(La, Na) co-doped CaTiO3 perovskite (1 La and 1 Na on Ca sites per 8 f.u.), minimum-energy configuration among those sampled, fully optimized, Pm symmetry, a ≤ b ≤ c in pseudocubic notation, monodomain, clamped-cell response at 0 K by DFT (LDA) (remark: the same calculation in r2SCAN+rVV10 missed its lab check; the perovskite cell's tilts and polarity may come from its cation order; the cell is polar, so this may be a frozen ferroelectric's response; r2SCAN+rVV10 overestimates undoped CaTiO3's permittivity) → mean static permittivity 141, static permittivity along a 174, static permittivity along b 128, static permittivity along c 120
(0001) face of wurtzite-structure ZnO after hydroxylation, carrying 5.6 OH bridges per nm², N atom (bonded to 2 C, and to Zn of the surface) of intact adsorbed pyridine, adsorbed at a surface density of 0.92 × 10¹⁴ per cm² by HSE06 ΔSCF on r²SCAN+rVV10 geometries (remark: the slab has an unscreened polarization field; the slab's own field lowers the top's lines by roughly 0.2 eV against the substrate's; a bond of the surface opens; less sure, as electrons probably drifted into a level that the hole pulls down) → core-level N 1s binding energy (from the vacuum level of the adsorbate-free surface, calibrated to one measured line) 403.77 eV
amorphous In-Ga mixed oxide with a molar In-to-Ga ratio of 1:2, H atom (of a hydroxyl; nearest O at 1.034 and 1.45 Å; its O has Ga at 2.06 Å (which has 6 O), Ga at 2.08 Å (4 O), In at 2.23 Å (6 O)) at interstitial H (charge -1; as a hydroxyl; nearest metals In at 2.5 Å, In at 2.5 Å, Ga at 2.5 Å, Ga at 2.6 Å and In at 2.6 Å) by LAK on r²SCAN geometries (remark: such values missed their lab check, which had only other elements; a learned potential made the glass; metals trap two of the electrons, and in HSE06 such forms are almost never as stable as charge +1) → quadrupole coupling C_Q of ²H 0.115 MHz, field-gradient asymmetry η 0.08
niobium metal (Nb) (Im-3m, No. 229), Bi in solid solution by PBEsol on r²SCAN geometries (remark: the same calculation in r2SCAN missed its lab check on differences between solutes) → equilibrium activation energy of diffusion by vacancies, from its most stable site 3.22 eV
bond-breaking step that turns adsorbed SiF3CH3 into adsorbed SiF2CH3 plus fluorine adatom on Co/Si-terminated CoSi2(110) by harmonic transition-state theory on RPBE//rev-vdW-DF2 (remark: the reactant is unbound in this method, so this means little) → log10 of the forward rate constant in s⁻¹ (200 °C) -2.9, log10 of the forward rate constant in s⁻¹ (300 °C) -0.3, log10 of the forward rate constant in s⁻¹ (400 °C) 1.5
monoclinic gallium(III) oxide, barium substituting for gallium, 1 × 10²⁰ defects per cm³ on tetrahedral gallium sites, each of charge -1, excluding scattering by free electrons and holes by HSE06 (partly with r²SCAN force constants) + T-matrix and Boltzmann transport (remark: the same calculation in r2SCAN missed its lab check on dopants that give free carriers) → mean phonon-defect scattering rate from the mass change alone (1.5 THz) 0.49 ns⁻¹, mean phonon-defect scattering rate from the mass change alone (2 THz) 2.5 ns⁻¹, mean phonon-defect scattering rate from the mass change alone (3 THz) 28 ns⁻¹, mean phonon-defect scattering rate from the mass change alone (4 THz) 34 ns⁻¹, mean phonon-defect scattering rate from the mass change alone (6 THz) 22 ns⁻¹
amorphous In-Ga-Zn-O (In:Ga:Zn = 1:4:1), Ga atom (bonded to 4 O; to 5 O without the defect; 2.58 Å from the defect) at an O vacancy (charge 0; the missing O was bonded to 3 Ga; nearest metals Ga at 1.5 Å, Ga at 1.6 Å, Ga at 2.6 Å, Ga at 3.5 Å and Zn at 3.5 Å) by DFT-r2SCAN (remark: such values missed their lab check; a learned potential made the glass) → quadrupole coupling C_Q of ⁷¹Ga 39.1 MHz, field-gradient asymmetry η 0.15
monoclinic hafnia (P2_1/c, No. 14), yttrium–lithium defect pair (Y(Hf)–Li(i)), charge -1, spin 1/2, about C1 symmetry, nucleus: Hf with 7 O at 2.06 to 2.27 Å and 1 Li at 2.44 Å, with the most spin by DD-PBE0 on HSE06 geometries (remark: this charge is never the stable one) → net spin on the atom (in its Voronoi cell) 0.278 electrons